Compound	Symmetry	Method	G_Hill [GPa]	Isotropic Young's modulus in the Voigt–Reuss–Hill (VRH) scheme [GPa]	Poisson's ratio (Voigt–Reuss–Hill average)	Longitudinal sound velocity vl (polycrystalline) [km s⁻¹]	Polycrystalline shear wave velocity [km s⁻¹]	Debye temperature from elastic constants [K]
Ca2Ni3PdGe2P2	C2	PET-OMat-S (machine-learned potential)	44.71	116.3	0.300	5.177	2.766	363.6